Calculated properties

Compound; Space group; Case; Functional; a-axis length [Å]; c [Å]; Theoretical density [g/cm³]; Average nearest-neighbor distance [Å]; Shortest Te–X distance (X in the first shell) [Å]; Maximum first-shell Te–neighbour separation r_max [Å]
Mn6Te5S; R3; +0.8% uniaxial strain along [11-20]; DFT-HSE06; 7.065; 19.76; 5.799; 2.772; 2.834; 3.058